With r²SCAN, we obtain for Ce2CmO6 (space group No. 164) a CIELAB lightness of 59, a CIE 1976 a* coordinate of 3, a b* of -4 and a C*_ab of 5.